Computed values

HSE06-D3(BJ)//r2SCAN+rVV10 with a CCSD(T) cluster correction predicts that the etch step (*O)SiF3 + HF(g) + NH3(g) → *OH + NH3(g) + SiF4(g) (HF breaking the last Si-O back bond, with NH3 as the proton's relay; once the site has reacted with 2 HF) on amorphous SiO2 with 1.4 free OH per nm² (at the Si that starts bonded to F at 1.56, F at 1.57, F at 1.58 and O at 1.59 Å, whose 1.59 Å bond breaks, 1.45 nm² cell) (remark: r2SCAN+rVV10 missed its lab check on barriers; a barrierless path may exist; a higher saddle may lie on the way; one patch of a glass that a learned potential made; one site of one small amorphous model; the saddle covers only a later part of the step; the surface is metastable, as it has a lower form) has a ΔE‡ relative to the initial state of the path of 0.40 eV, a transition-state energy relative to the separated reactants of -0.94 eV and an effective activation energy E_a,eff (largest rise from any state to any subsequent state, desorption included) of 1.43 eV.
rev-vdW-DF2//r2SCAN+rVV10 gives the reaction I* + H* → HI(g) (recombinative desorption) at facing atoms of two dimer rows (Ge-I and Ge-H) on otherwise H-terminated Ge(001)-(2×1) (2.56 nm² cell) (remark: r2SCAN+rVV10 missed its lab check on barriers; no saddle was found) an activation energy of 2.50 eV.